Calculated properties

1. Mo(110) (clean surface), Cr atom (bonded to 6 C) of intact adsorbed Cr(CO)6, surface coverage 0.89 nm⁻²: PBEsol ΔSCF on r2SCAN+rVV10 geometries (remark: its lab check passed, but had no case like this; its calibration, in a metal, may not carry over; less sure for a transition metal in a compound) EB(Cr 2p3/2) (EF = 0, calibrated to one experimental line) 574.36 eV